Calculated properties

amorphous-phase Ga2O3, Ga atom (neighbours O at 1.81, 1.83, 1.90 and 1.90 Å; nearest metal Ga at 3.02 Å; 4.14 Å from the defect) at interstitial H (charge 0; as H on metal; nearest metals Ga at 1.8 Å, Ga at 1.9 Å, Ga at 2.4 Å, Ga at 2.9 Å and Ga at 3.0 Å); LAK on r2SCAN geometries (remark: a learned potential made the glass; the structure isn't a minimum in HSE06; the isotropic part lacks core polarization; this form is never the stable one in HSE06); ⁶⁹Ga Fermi-contact hyperfine constant: 27.8 MHz; gallium-69 principal hyperfine value of least magnitude: 24.6 MHz; ⁶⁹Ga hyperfine tensor eigenvalue of second-largest magnitude: 24.8 MHz; gallium-69 principal hyperfine parameter A of largest magnitude: 34.0 MHz
clean C54 TiSi2(001) surface, Cl atom (bonded to Ti of the surface) of reacted TaCl5 (split into Cl4Ta (on Si and Ti) and Cl (on Ti)), adsorbate coverage of 0.64 per nm²; RPBE ΔSCF on r2SCAN+rVV10 geometries (remark: not checked against measurements; the thin slab distorts; the surface is metastable, as it has a lower form; other products may be lower); ΔEB(Cl 2p3/2) vs. the mean for inequivalent Ta-bound Cl in TaCl5(g) after adding the work function Φ of the adsorbate-free surface: -4.11 eV
hydroxylated m-HfO2(-111) with 2.3 terminal and 2.3 bridging OH groups per nm², band of the bend of OH bonded to Hf (one mode per cell) at the reacting site before the step OH* + EtSH → SEt* + H2O, 1.3 nm² surface cell; rev-vdW-DF2 (remark: such values missed their lab check in r2SCAN+rVV10); harmonic frequency: 679 cm⁻¹
one Na atom on suspended single-layer 1H-WS2 containing one W vacancy, TS for passing through the sheet; r2SCAN+rVV10; perpendicular distance from the mid-plane of the sheet: 1.67 angstrom; Na Bader charge: 0.83 e; Hirshfeld spin moment of Na: 0.01 μ_B; total spin moment of the cell: 1 μ_B; closest Na–S distance: 2.38 angstrom; E_def of the sheet: 1.29 eV